Relaxed structures from a DFT study of these cases:
- F on N's site with added H near the interface of SiO2 on the polar faces of GaN
- F on N's site near the interface of SiO2 on the polar faces of GaN

They can include metastable forms and reference structures, such as a clean host or a free molecule. Learned potentials proposed many of the starting structures, and made any amorphous part.

A periodic cell (FGa79H7N74O73Si33, charge +3), relaxed in r2SCAN:
267
Lattice="11.4786 0 0 -0.4415 11.4701 0 0.483 -0.349 25.1699" pbc="T T T"
N 8.51 7.288 0.413
N 2.339 8.86 0.413
N 4.62 11.144 0.601
N 9.473 4.184 0.659
Ga 8.019 5.442 0.663
N 0.157 6.491 0.687
N 5.436 8.051 0.656
N 1.942 0.496 0.827
N 7.239 1.954 0.834
N 3.24 5.771 0.764
N 10.75 9.601 0.794
N 7.752 10.4 0.815
N 10.36 1.213 0.867
N 4.136 2.747 0.927
N 1.069 3.488 0.856
Ga 10.313 7.769 1.206
Ga 4.092 9.384 1.209
N 6.349 5.015 1.288
Ga 1.895 7.103 1.278
Ga 7.216 8.596 1.294
Ga 1.074 10.12 1.294
Ga 6.781 0.138 1.384
Ga 3.753 0.906 1.371
Ga 9.017 2.436 1.416
Ga 11.196 4.766 1.364
Ga 4.961 6.335 1.411
Ga 0.607 1.722 1.493
Ga 5.9 3.161 1.451
Ga 2.807 4.021 1.48
Ga 9.491 10.915 1.475
N 10.312 7.813 3.199
N 7.203 8.582 3.245
N 4.122 9.348 3.222
N 6.779 0.153 3.342
N 3.71 0.925 3.343
N 11.222 4.741 3.308
Ga 6.395 5.033 3.316
N 1.922 7.071 3.266
N 1.063 10.1 3.265
N 0.614 1.697 3.418
N 8.983 2.427 3.359
N 5.894 3.175 3.415
N 2.818 4.002 3.401
N 4.974 6.334 3.369
N 9.449 10.86 3.403
N 8.138 5.529 3.775
Ga 9.508 4.17 3.934
Ga 0.15 6.548 3.911
Ga 8.576 7.408 3.893
Ga 2.379 8.844 3.938
Ga 10.793 9.574 3.939
Ga 1.945 0.399 3.972
Ga 10.328 1.17 4.03
Ga 7.218 1.925 4.019
Ga 4.129 2.705 4.029
Ga 1.056 3.481 4.017
Ga 3.237 5.799 3.992
Ga 5.441 8.098 3.958
Ga 7.662 10.356 3.972
Ga 4.57 11.107 3.968
Ga 8.128 5.537 5.769
N 1.917 0.398 5.928
N 9.472 4.189 5.917
N 3.252 5.776 5.941
N 0.143 6.533 5.89
N 8.557 7.393 5.891
N 5.452 8.073 5.932
N 2.375 8.843 5.907
N 10.782 9.575 5.901
N 7.652 10.342 5.935
N 4.568 11.108 5.936
N 10.307 1.168 5.98
N 7.199 1.931 5.963
N 4.109 2.711 5.984
N 1.038 3.472 5.95
N 6.398 5.034 6.39
Ga 1.916 7.061 6.527
Ga 6.774 0.138 6.588
Ga 3.666 0.899 6.576
Ga 0.615 1.682 6.586
Ga 8.964 2.451 6.563
Ga 5.868 3.164 6.617
Ga 2.777 4.003 6.598
Ga 11.192 4.741 6.556
Ga 4.96 6.336 6.631
Ga 10.306 7.817 6.554
Ga 7.21 8.57 6.6
Ga 4.128 9.337 6.599
Ga 1.04 10.099 6.59
Ga 9.438 10.824 6.553
H 6.705 5.111 7.358
N 3.641 0.889 8.528
N 0.608 1.672 8.546
N 8.908 2.453 8.494
N 2.727 4.013 8.541
N 11.153 4.725 8.503
N 1.919 7.059 8.458
N 10.268 7.797 8.513
N 9.437 10.802 8.509
N 6.766 0.146 8.55
N 5.836 3.212 8.584
N 4.976 6.286 8.62
N 7.192 8.547 8.571
N 4.138 9.314 8.571
N 1.024 10.093 8.572
F 8.066 5.526 8.813
Ga 10.281 1.149 9.051
Ga 4.015 2.687 9.127
Ga 0.163 6.531 9.054
Ga 7.162 1.937 9.21
Ga 0.997 3.447 9.241
Ga 9.518 4.086 9.226
Ga 3.159 5.79 9.239
Ga 2.346 8.806 9.182
Ga 10.768 9.56 9.248
Ga 7.674 10.365 9.203
Ga 4.545 11.127 9.168
Ga 1.905 0.393 9.267
Ga 8.568 7.474 9.314
Ga 5.451 8.044 9.288
Ga 5.936 4.891 9.489
N 10.224 1.182 10.923
N 0.221 6.521 10.91
N 3.983 2.755 11.004
N 7.121 1.951 11.144
N 9.355 4.2 11.105
N 2.376 8.796 11.124
N 7.74 10.356 11.142
N 4.53 11.152 11.139
N 3.219 5.762 11.155
N 8.509 7.265 11.216
N 1.919 0.404 11.312
N 0.891 3.424 11.255
N 5.475 8.053 11.291
N 10.78 9.48 11.274
N 6.18 4.936 11.375
Ga 4.119 9.354 11.562
Ga 6.796 0.143 11.746
Ga 8.916 2.397 11.734
Ga 11.118 4.848 11.674
Ga 9.532 10.904 11.729
Ga 3.734 1.033 11.801
Ga 0.421 1.559 11.77
Ga 8.012 5.444 11.806
Ga 1.888 7.008 11.842
Ga 10.363 7.59 11.758
Ga 5.705 3.068 11.854
Ga 2.711 3.992 11.854
Ga 7.257 8.621 11.945
Ga 1.086 10.032 11.944
Ga 4.876 6.291 12.067
O 10.606 6.05 13.091
O 10.958 0.335 13.215
O 4.862 1.986 13.25
H 1.657 6.92 13.344
H 2.734 3.929 13.373
O 8.918 1.967 13.481
O 6.196 11.238 13.466
O 8.172 5.271 13.579
O 7.444 8.896 13.723
O 1.422 9.737 13.675
O 4.794 6.391 13.866
Si 9.816 0.911 14.306
Si 9.584 5.561 14.288
Si 7.08 10.312 14.443
O 8.5 11.089 14.766
Si 4.935 2.389 14.861
O 6.023 3.613 14.875
O 3.097 8.055 14.945
O 3.548 10.61 14.894
O 10.134 4.222 14.967
Si 2.355 9.49 14.954
Si 3.885 6.665 15.184
O 3.477 2.868 15.347
O 2.797 5.452 15.334
O 9.592 6.815 15.298
O 10.566 1.659 15.516
O 0.959 3.481 15.705
O 6.086 10.187 15.723
O 5.428 1.156 15.761
Si 10.874 3.19 15.972
Si 2.472 3.99 15.95
O 7.319 5.842 16.02
Si 4.718 11.031 15.952
Si 6.737 4.312 16.166
O 1.505 9.63 16.301
Si 8.468 6.939 16.445
O 4.724 6.788 16.596
O 8.132 8.514 16.647
O 7.875 3.303 16.7
O 10.441 9.866 16.807
O 5.579 4.433 17.298
O 4.172 10.732 17.438
O 10.313 3.35 17.497
O 2.63 4.07 17.529
Si 0.427 9.577 17.474
Si 8.97 9.652 17.461
O 8.046 10.968 17.655
Si 5.221 5.912 17.889
O 9.064 6.455 17.869
Si 8.776 3.19 18.053
O 0.464 8.121 18.208
O 0.816 10.737 18.547
O 6.556 6.408 18.709
O 8.511 1.804 18.821
Si 4.795 -0.192 18.947
Si 2.7 4.845 18.923
Si 7.927 0.306 18.96
O 4.03 5.776 18.967
O 9.343 9.202 18.982
O 6.331 0.288 19.098
O 3.876 1.14 19.142
O 8.305 4.34 19.11
Si 8.089 5.949 19.059
O 1.408 5.784 19.157
Si 0.944 7.29 19.513
O 2.81 3.636 19.973
O 3.951 10.059 19.96
Si 1.107 -0.176 20.06
O 1.538 1.374 20.223
Si 3.012 2.055 20.171
O 2.208 8.052 20.167
Si 9.354 10.106 20.333
O 8.053 11.056 20.31
O 8.555 6.587 20.463
O 10.612 11.101 20.514
O 11.196 7.144 20.587
Si 2.812 9.366 20.888
O 1.621 10.453 21.064
Si 9.744 7.373 21.228
O 9.413 8.942 21.442
O 3.867 2.062 21.547
O 5.253 -0.153 22.281
O 3.224 8.868 22.402
Si 4.788 1.332 22.6
O 9.667 6.781 22.778
O 6.161 2.121 23.031
Ga 6.655 3.775 23.408
O 5.701 8.931 23.387
O 9.852 2.21 23.517
O 11.063 4.643 23.461
O 1.135 7.643 23.513
O 2.404 4.968 23.597
O 7.053 6.565 23.641
O 1.2 1.223 23.713
O 4.376 6.79 23.73
Si 2.305 8.709 23.732
O 8.263 8.744 23.75
O 7.754 -0.184 23.798
Ga 5.592 10.665 23.761
O 9.919 10.683 23.78
O 3.784 1.069 23.91
O 5.035 4.314 23.855
O 8.331 4.307 23.881
Ga 0.842 5.884 23.895
Si 8.568 7.2 23.859
O 1.708 10.225 23.857
Si 9.919 3.707 24.017
Ga 10.945 0.885 24.055
Si 5.775 7.533 24.055
Si 2.39 0.305 24.234
Si 3.838 5.327 24.163
Si 8.445 10.256 24.213
H 11.178 9.377 24.948
H 7.731 1.497 24.981
H 1.592 3.086 25.002
H 4.579 2.414 25.08

A periodic cell (FGa79H7N74O73Si33, charge +2, net moment 1 μB), relaxed in r2SCAN:
267
Lattice="11.4786 0 0 -0.4415 11.4701 0 0.483 -0.349 25.1699" pbc="T T T"
N 2.318 8.836 0.419
N 8.475 7.184 0.501
N 4.607 11.097 0.575
N 9.4 4.171 0.691
N 6.264 4.873 0.74
N 3.238 5.728 0.698
N 0.137 6.471 0.691
N 5.424 8.001 0.661
N 1.902 0.452 0.828
N 1.028 3.456 0.821
N 10.726 9.551 0.805
N 7.74 10.344 0.832
N 10.336 1.169 0.879
N 7.208 1.912 0.875
N 4.123 2.713 0.95
Ga 8.031 5.418 1.237
Ga 1.896 7.055 1.234
Ga 10.274 7.723 1.212
Ga 4.085 9.335 1.184
Ga 6.769 0.095 1.341
Ga 3.733 0.868 1.303
Ga 11.148 4.731 1.319
Ga 5.009 6.198 1.34
Ga 7.209 8.539 1.283
Ga 1.046 10.08 1.283
Ga 8.997 2.408 1.383
Ga 2.776 3.992 1.402
Ga 0.581 1.693 1.468
Ga 5.893 3.172 1.494
Ga 9.474 10.876 1.465
N 1.913 7.034 3.237
N 10.276 7.766 3.219
N 4.105 9.301 3.205
N 6.763 0.097 3.313
N 3.689 0.87 3.3
N 8.974 2.41 3.349
N 2.779 3.973 3.345
N 11.176 4.714 3.292
N 8.076 5.479 3.265
N 4.996 6.246 3.299
N 7.196 8.526 3.254
N 1.037 10.057 3.26
N 0.6 1.667 3.4
N 5.88 3.169 3.426
N 9.434 10.829 3.401
Ga 1.926 0.361 3.931
Ga 7.218 1.867 3.943
Ga 4.075 2.656 3.942
Ga 9.417 4.202 3.882
Ga 6.31 4.98 3.919
Ga 3.226 5.762 3.926
Ga 0.138 6.512 3.872
Ga 8.53 7.275 3.864
Ga 5.424 8.039 3.895
Ga 2.361 8.805 3.903
Ga 10.763 9.53 3.916
Ga 7.65 10.302 3.933
Ga 4.555 11.066 3.923
Ga 10.311 1.15 3.989
Ga 1.02 3.46 3.967
N 1.904 0.366 5.9
N 7.211 1.869 5.889
N 4.063 2.669 5.902
N 1.019 3.45 5.913
N 9.42 4.201 5.865
N 6.316 4.966 5.937
N 3.252 5.752 5.896
N 0.14 6.509 5.87
N 8.528 7.285 5.862
N 5.439 8.026 5.895
N 2.361 8.815 5.881
N 10.763 9.543 5.885
N 7.652 10.299 5.909
N 4.558 11.077 5.905
N 10.306 1.145 5.954
Ga 8.105 5.489 6.259
Ga 5.855 3.126 6.398
Ga 6.768 0.098 6.534
Ga 3.655 0.874 6.528
Ga 0.614 1.659 6.541
Ga 8.956 2.42 6.49
Ga 2.767 3.984 6.534
Ga 11.184 4.72 6.503
Ga 1.922 7.03 6.491
Ga 10.296 7.785 6.511
Ga 7.195 8.534 6.536
Ga 4.118 9.302 6.544
Ga 9.431 10.802 6.516
Ga 4.999 6.256 6.57
Ga 1.029 10.071 6.552
F 8.46 5.589 8.294
N 8.921 2.451 8.438
N 5.837 3.03 8.366
N 1.92 7.053 8.432
N 6.775 0.107 8.508
N 3.648 0.911 8.492
N 0.619 1.668 8.512
N 2.739 4.02 8.493
H 6.268 3.958 8.468
N 11.183 4.706 8.466
N 10.278 7.813 8.486
N 7.196 8.534 8.527
N 4.119 9.337 8.531
N 1.029 10.098 8.543
N 9.443 10.799 8.481
N 4.94 6.32 8.568
Ga 10.294 1.147 9.003
Ga 0.163 6.525 9.009
Ga 7.2 1.88 9.143
Ga 4.03 2.721 9.07
Ga 2.336 8.803 9.144
Ga 4.542 11.143 9.119
Ga 1.918 0.397 9.226
Ga 1.016 3.444 9.193
Ga 9.54 4.08 9.177
Ga 3.165 5.783 9.21
Ga 5.431 8.104 9.221
Ga 10.779 9.565 9.213
Ga 7.686 10.349 9.161
Ga 8.58 7.473 9.278
Ga 6.15 5.414 9.713
N 10.223 1.198 10.88
N 0.218 6.532 10.873
N 4 2.775 10.95
N 7.116 1.974 11.081
N 9.341 4.23 11.06
N 3.219 5.782 11.139
N 2.371 8.813 11.093
N 7.74 10.368 11.107
N 4.532 11.169 11.1
N 0.896 3.438 11.222
N 8.509 7.27 11.196
N 1.925 0.421 11.283
N 5.469 8.059 11.257
N 10.789 9.496 11.257
Ga 4.114 9.373 11.515
Ga 11.119 4.862 11.638
N 6.142 4.986 11.563
Ga 6.795 0.161 11.706
Ga 0.423 1.574 11.73
Ga 8.913 2.413 11.681
Ga 10.371 7.608 11.727
Ga 9.534 10.92 11.692
Ga 3.74 1.056 11.753
Ga 5.702 3.094 11.818
Ga 2.719 4.003 11.82
Ga 1.879 7.027 11.806
Ga 8.027 5.458 11.856
Ga 7.25 8.641 11.918
Ga 1.097 10.053 11.935
Ga 4.814 6.34 12.152
O 10.627 6.074 13.07
O 10.962 0.366 13.177
O 4.874 2.034 13.228
H 2.761 3.936 13.343
H 1.678 6.968 13.316
O 8.935 2.014 13.437
O 6.197 11.269 13.431
O 8.229 5.273 13.616
O 7.437 8.93 13.697
O 1.476 9.782 13.667
O 4.746 6.536 13.93
Si 9.822 0.95 14.269
Si 9.644 5.589 14.304
Si 7.08 10.35 14.419
O 8.501 11.131 14.723
Si 4.965 2.428 14.846
O 6.048 3.656 14.879
O 3.576 10.623 14.943
O 10.223 4.26 14.972
Si 2.344 9.551 15
O 2.994 8.076 15.088
Si 3.844 6.72 15.27
O 9.629 6.841 15.315
O 3.512 2.9 15.353
O 2.801 5.463 15.374
O 10.573 1.686 15.483
O 5.464 1.192 15.737
O 6.108 10.232 15.716
O 1.006 3.454 15.757
Si 10.911 3.199 15.983
Si 2.507 3.997 16
O 7.341 5.882 16.028
Si 4.744 11.076 15.988
Si 6.762 4.351 16.177
O 1.475 9.785 16.32
Si 8.501 6.963 16.467
O 7.904 3.341 16.704
O 4.718 6.822 16.657
O 8.168 8.538 16.675
O 10.449 9.922 16.866
O 5.603 4.467 17.306
O 10.338 3.355 17.498
Si 0.442 9.673 17.533
Si 8.984 9.675 17.518
O 4.216 10.828 17.488
O 2.679 4.082 17.576
O 8.041 10.977 17.698
Si 5.246 5.932 17.935
O 9.096 6.472 17.886
Si 8.801 3.214 18.064
O 0.528 8.214 18.26
O 0.822 10.846 18.596
O 6.592 6.43 18.728
O 8.549 1.825 18.824
Si 4.831 -0.136 19.023
Si 7.96 0.333 19.01
Si 2.724 4.863 18.976
O 4.066 5.779 19.019
O 9.368 9.23 19.035
O 8.341 4.364 19.116
Si 8.126 5.971 19.091
O 6.369 0.331 19.16
O 1.437 5.829 19.154
O 3.919 1.188 19.27
Si 0.982 7.333 19.552
O 2.805 3.668 20.038
O 3.987 10.085 19.998
Si 1.141 -0.127 20.139
O 2.269 8.053 20.21
Si 3.084 2.109 20.327
O 1.614 1.399 20.388
Si 9.389 10.126 20.397
O 8.096 11.088 20.354
O 8.598 6.622 20.48
O 11.226 7.186 20.616
O 10.643 11.127 20.58
Si 2.851 9.381 20.926
O 1.638 10.438 21.089
Si 9.774 7.381 21.293
O 9.433 8.954 21.498
O 3.984 2.198 21.667
O 5.376 0.034 22.3
O 3.261 8.924 22.444
Si 4.858 1.466 22.788
O 9.703 6.748 22.817
O 5.753 8.934 23.369
O 4.942 4.45 23.496
O 11.091 4.555 23.529
O 2.344 5.014 23.545
O 1.14 7.627 23.486
O 6.073 2.22 23.574
O 9.779 2.2 23.622
O 8.392 4.415 23.633
O 6.991 6.529 23.635
O 1.141 1.173 23.708
Si 2.307 8.682 23.748
Ga 5.621 10.674 23.73
O 7.808 -0.272 23.794
O 4.29 6.893 23.777
O 8.321 8.6 23.847
O 9.934 10.617 23.812
O 3.726 1.005 23.936
Ga 6.628 3.991 23.936
Ga 0.78 5.879 23.885
Si 8.549 7.013 23.919
O 1.65 10.175 23.872
Si 9.814 3.745 24.027
Ga 10.877 0.863 24.059
Si 3.794 5.365 24.062
Si 5.754 7.536 24.05
Si 2.331 0.258 24.23
Si 8.465 10.141 24.224
H 7.652 1.535 25.018
H 1.522 3.051 24.967
H 11.153 9.328 24.958
H 4.693 2.395 25.104

A periodic cell (FGa79H7N74O73Si33, charge +2, net moment 1 μB), relaxed in r2SCAN:
267
Lattice="11.4786 0 0 -0.4415 11.4701 0 0.483 -0.349 25.1699" pbc="T T T"
N 8.512 7.288 0.407
N 2.339 8.862 0.4
N 5.438 8.055 0.645
N 4.623 11.146 0.59
N 9.477 4.185 0.65
Ga 8.026 5.443 0.67
N 0.158 6.493 0.679
N 1.943 0.499 0.817
N 7.243 1.954 0.823
N 1.072 3.49 0.846
N 3.243 5.771 0.751
N 10.753 9.604 0.784
N 7.754 10.403 0.804
N 10.363 1.215 0.858
N 4.139 2.749 0.917
Ga 10.316 7.772 1.207
Ga 4.093 9.386 1.207
N 6.349 5.016 1.275
Ga 1.897 7.104 1.275
Ga 7.218 8.598 1.293
Ga 1.076 10.122 1.294
Ga 6.783 0.141 1.382
Ga 3.755 0.908 1.368
Ga 9.019 2.437 1.413
Ga 5.903 3.161 1.448
Ga 11.2 4.768 1.363
Ga 4.963 6.338 1.406
Ga 0.609 1.725 1.491
Ga 2.81 4.022 1.475
Ga 9.493 10.916 1.472
N 10.316 7.815 3.191
N 7.206 8.584 3.238
N 4.123 9.35 3.212
N 6.782 0.155 3.334
N 3.713 0.926 3.334
N 11.226 4.742 3.3
Ga 6.396 5.035 3.316
N 1.925 7.073 3.255
N 1.065 10.103 3.258
N 0.617 1.7 3.41
N 8.986 2.428 3.35
N 5.898 3.176 3.406
N 2.821 4.004 3.393
N 4.975 6.337 3.358
N 9.452 10.862 3.394
N 8.142 5.53 3.766
Ga 9.512 4.171 3.934
Ga 0.153 6.55 3.912
Ga 8.579 7.41 3.892
Ga 2.382 8.844 3.936
Ga 10.795 9.576 3.94
Ga 1.948 0.401 3.972
Ga 10.331 1.171 4.03
Ga 7.222 1.927 4.019
Ga 4.132 2.706 4.028
Ga 1.06 3.483 4.018
Ga 3.238 5.801 3.991
Ga 5.443 8.1 3.957
Ga 7.665 10.358 3.973
Ga 4.573 11.108 3.967
Ga 8.133 5.538 5.772
N 1.921 0.4 5.923
N 1.041 3.473 5.947
N 9.477 4.189 5.91
N 3.252 5.778 5.934
N 0.146 6.534 5.885
N 8.561 7.396 5.884
N 5.457 8.075 5.925
N 2.379 8.843 5.899
N 10.784 9.577 5.896
N 7.656 10.345 5.929
N 4.571 11.109 5.93
N 10.311 1.169 5.974
N 7.204 1.933 5.958
N 4.113 2.711 5.976
N 6.398 5.034 6.38
Ga 1.918 7.062 6.529
Ga 6.778 0.139 6.59
Ga 3.67 0.9 6.578
Ga 0.618 1.683 6.588
Ga 8.969 2.451 6.567
Ga 5.87 3.164 6.621
Ga 2.782 4.004 6.598
Ga 11.195 4.744 6.56
Ga 4.96 6.339 6.632
Ga 10.309 7.818 6.558
Ga 7.214 8.572 6.602
Ga 4.131 9.338 6.599
Ga 1.044 10.099 6.59
Ga 9.441 10.826 6.557
H 6.703 5.114 7.349
N 6.769 0.149 8.548
N 3.645 0.891 8.527
N 0.611 1.674 8.545
N 8.915 2.452 8.496
N 2.735 4.013 8.538
N 11.159 4.726 8.505
N 1.921 7.059 8.458
N 10.273 7.8 8.514
N 9.441 10.805 8.509
N 5.84 3.214 8.584
N 4.977 6.29 8.615
N 7.196 8.551 8.569
N 4.142 9.314 8.567
N 1.031 10.094 8.566
F 8.08 5.525 8.786
Ga 10.287 1.151 9.058
Ga 4.022 2.688 9.129
Ga 0.165 6.533 9.06
Ga 7.167 1.939 9.211
Ga 1.005 3.45 9.24
Ga 9.515 4.094 9.225
Ga 3.167 5.79 9.237
Ga 2.353 8.807 9.182
Ga 10.774 9.562 9.247
Ga 7.677 10.366 9.204
Ga 4.549 11.125 9.169
Ga 1.908 0.393 9.267
Ga 8.569 7.467 9.314
Ga 5.456 8.045 9.292
Ga 5.962 4.903 9.486
N 10.231 1.183 10.933
N 0.222 6.52 10.919
N 3.987 2.75 11.007
N 7.128 1.95 11.147
N 9.36 4.198 11.11
N 2.382 8.794 11.124
N 7.743 10.355 11.145
N 4.534 11.151 11.138
N 3.226 5.762 11.153
N 8.518 7.264 11.225
N 1.921 0.401 11.316
N 0.902 3.425 11.253
N 5.48 8.051 11.297
N 10.786 9.483 11.271
N 6.182 4.935 11.385
Ga 4.122 9.355 11.596
Ga 6.796 0.141 11.741
Ga 8.921 2.396 11.74
Ga 11.124 4.843 11.678
Ga 9.537 10.9 11.732
Ga 3.734 1.027 11.8
Ga 0.43 1.564 11.774
Ga 8.015 5.443 11.806
Ga 1.895 7.007 11.838
Ga 10.368 7.597 11.767
Ga 5.71 3.067 11.852
Ga 2.718 3.993 11.851
Ga 7.262 8.619 11.944
Ga 1.091 10.028 11.937
Ga 4.88 6.294 12.067
O 10.627 6.028 13.112
O 10.94 0.313 13.233
O 4.866 1.988 13.257
H 1.686 6.911 13.343
H 2.744 3.952 13.373
O 8.919 1.972 13.493
O 6.198 11.257 13.47
O 8.178 5.268 13.584
O 7.439 8.906 13.726
O 1.411 9.714 13.675
O 4.776 6.402 13.874
Si 9.807 0.905 14.315
Si 9.589 5.555 14.293
Si 7.072 10.32 14.443
O 8.48 11.099 14.801
Si 4.93 2.385 14.861
O 6.017 3.61 14.896
O 3.533 10.606 14.898
O 10.116 4.226 15.013
O 3.077 8.051 14.998
Si 2.339 9.487 14.957
Si 3.876 6.663 15.195
O 3.47 2.86 15.349
O 9.583 6.817 15.301
O 2.789 5.446 15.353
O 10.56 1.653 15.528
O 0.951 3.476 15.727
O 6.072 10.181 15.72
O 5.416 1.153 15.77
Si 4.707 11.027 15.949
Si 10.865 3.181 15.989
Si 2.468 3.98 15.955
O 7.312 5.833 16.035
Si 6.735 4.302 16.183
O 1.483 9.656 16.3
Si 8.461 6.933 16.447
O 4.721 6.773 16.609
O 7.872 3.293 16.72
O 8.117 8.506 16.66
O 10.42 9.871 16.813
O 5.583 4.421 17.323
O 4.167 10.728 17.44
O 10.312 3.328 17.522
O 2.642 4.049 17.536
Si 0.41 9.59 17.472
Si 8.95 9.652 17.465
O 8.02 10.962 17.67
Si 5.219 5.902 17.901
O 9.06 6.448 17.873
Si 8.773 3.18 18.072
O 0.456 8.134 18.209
O 0.795 10.752 18.546
O 6.551 6.402 18.725
O 8.499 1.798 18.845
Si 4.777 -0.187 18.944
Si 2.692 4.837 18.922
Si 7.908 0.301 18.976
O 4.027 5.762 18.981
O 9.329 9.203 18.986
O 6.311 0.295 19.114
O 3.854 1.146 19.127
O 8.307 4.336 19.126
O 1.401 5.785 19.129
Si 8.087 5.945 19.066
Si 0.942 7.289 19.502
O 2.776 3.635 19.983
O 3.926 10.072 19.961
Si 1.09 -0.18 20.066
Si 3.007 2.056 20.175
O 2.215 8.037 20.155
O 1.54 1.362 20.253
Si 9.343 10.106 20.337
O 8.031 11.043 20.323
O 8.557 6.591 20.466
O 10.589 11.117 20.507
O 11.199 7.135 20.581
Si 2.798 9.355 20.885
O 1.584 10.418 21.059
Si 9.75 7.37 21.23
O 9.429 8.941 21.442
O 3.896 2.068 21.527
O 5.251 -0.153 22.282
O 3.22 8.861 22.393
Si 4.796 1.335 22.6
O 9.672 6.78 22.777
O 6.169 2.119 23.035
Ga 6.656 3.779 23.412
O 11.068 4.644 23.449
O 5.704 8.93 23.371
O 9.856 2.215 23.504
O 1.131 7.649 23.504
O 2.404 4.979 23.582
O 7.055 6.567 23.631
O 1.198 1.222 23.698
O 4.381 6.79 23.719
Si 2.304 8.711 23.731
O 8.27 8.743 23.741
O 7.757 -0.188 23.78
O 5.024 4.31 23.826
O 1.715 10.231 23.841
Ga 5.593 10.662 23.762
O 9.919 10.688 23.766
O 3.776 1.084 23.896
O 8.336 4.313 23.872
Ga 0.84 5.889 23.894
Si 8.571 7.199 23.859
Si 9.922 3.711 24.011
Si 5.778 7.535 24.048
Ga 10.944 0.889 24.054
Si 2.389 0.31 24.227
Si 3.837 5.329 24.153
Si 8.448 10.256 24.206
H 11.182 9.378 24.937
H 7.733 1.498 24.971
H 1.594 3.089 24.992
H 4.583 2.418 25.071
